| Crystal | Symmetry | Case | Functional | Remark | Result | measured |
|---|---|---|---|---|---|---|
| rock-salt lithium chloride | - | (001) plane strained biaxially by +2%, remaining dimensions unchanged | DFT-PBEsol | - | energy relative to the unstrained cell 3.163 meV/atom; mean in-plane stress, positive in tension 1.472 GPa | - |
| Co2Fe2NiPt | P4mm | +2.4% (001) biaxial strain | DFT-PBE | - | strain normal to the (001) plane -3.335 % | - |
| C2N3V2W3 | Pm | constrained to the Nb2W3C2N3 lattice | AM05 | - | density of states within about 0.2 eV of the Fermi level 0.227 states/eV per atom | - |
| CsAlF4 | I-4m2 | - | SevenNet-l3i5 (machine-learned potential) | - | energy of formation -3.3 eV per atom | - |
| LiInO2 | P63/mmc | - | DFT (LDA) | - | density 4.872 g/cm³; mean distance to the nearest neighbour 1.859 Å; lattice constant a 3.258 Å; lattice constant c 11.40 Å; mean distance from the In site to its 6 nearest neighbours 2.178 Å | - |
| Si3TiV4 | I4/mcm | (001) plane strained biaxially by +3%, remaining dimensions unchanged | DFT-r2SCAN | doubtful: the average over energy may be far from the value at the Fermi level itself, and can even change the other way | density of states within about 0.4 eV of the Fermi level 0.772 states/eV per atom | - |
| Ga3P2Sb | P3m1 | constrained to the Ga3As2Sb lattice | DFT (LDA) | - | density of states within about 0.2 eV of the Fermi level 0.060 states/eV per atom | - |
| chalcopyrite silver gallium diselenide | - | - | DFT-PBE | doubtful: the gap is so narrow that the bands may be inverted | hole mass (harmonic mean over directions) 0.086 m_e | - |
| orthorhombic strontium hafnium oxide | Pnma | - | DFT-PBE | doubtful: it includes the strain energy of another functional's geometry | energy relative to the Cmcm structure -4.07 meV/atom | - |
| Ag4In2SbSn | Pmm2 | P = 4.5 GPa | DFT-PBE | - | calculated band gap 0.0 eV | - |
| MoSe3TaTe | P3m1 | - | rev-vdW-DF2 | - | density of states within about 0.4 eV of the Fermi level 0.418 states/eV per atom; spin polarisation near the Fermi level -2.16 % | - |
| CNTaW | Cm | +3% [010] uniaxial strain | DFT-PBEsol | - | calculated band gap 0.0 eV | - |
| AlCoCuTa | P4mm | - | DFT-PBE | without LO-TO splitting | top optical phonon 311 cm⁻¹ | - |
| germanium-IV | - | - | rSCAN | - | calculated band gap 0.0 eV | - |
| BaHF | F-43m | - | PET-MAD-S 1.6 (machine-learned potential) | - | volume 20 Å³ per atom | - |
| C2HfZr | P4/mmm | - | RPBE | - | density of states within about 0.4 eV of the Fermi level 0.150 states/eV per atom | - |
| PbNb2O6 | R3 | +1.5% biaxial strain in the (0001) plane | GLLB-SC | doubtful | mean electron mass 4.60 electron masses | - |
| BaClF | P4/nmm | - | DFT-PBEsol | - | lowest optical phonon at the zone centre (negative if imaginary) 80.79 cm⁻¹; mean electronic relative permittivity 3.072; long-wavelength refractive index (mean over directions) 1.753; birefringence (extraordinary less ordinary index) -0.013 | refractive index 1.64 (tetragonal, at 589 nm, single index listed) |
| CoNiSi4 | C2/m | -2.4% (001) biaxial strain | GFN1-xTB (tight binding) | - | volume 14 Å³ per atom | - |
| Al3As2Sb | Imm2 | (001) plane strained biaxially by +2%, remaining dimensions unchanged | DFT-PBEsol | doubtful | static permittivity 13 | - |
| SrTi3O6 | P4/mmm | - | r2SCAN+rVV10 | - | density of states at the Fermi level 0.149 states/eV per atom; spin polarisation near the Fermi level 79.30 %; largest spin moment on one atom 1.609 μB | - |
| S3SeV2 | - | 2D sheet | DFT-r2SCAN | - | lattice constant a 3.224 Å; lattice constant b 5.582 Å; mean distance to the nearest neighbour 2.379 Å; height between the outermost atoms 3.124 Å; shortest distance from V to its first shell of neighbours 2.352 Å; longest distance from V to its first shell of neighbours 2.500 Å | - |
| LiScF4 | R-3m | at 2.5 GPa | PET-OMat-S (machine-learned potential) | - | volume 11 Å³ per atom | - |
| CdS5Zn4 | P3m1 | (0001) plane strained biaxially by +2%, remaining dimensions unchanged | DFT-r2SCAN | - | mean distance to the nearest neighbour 2.372 Å; shortest distance from S to its first shell of neighbours 2.342 Å; longest distance from S to its first shell of neighbours 2.559 Å | - |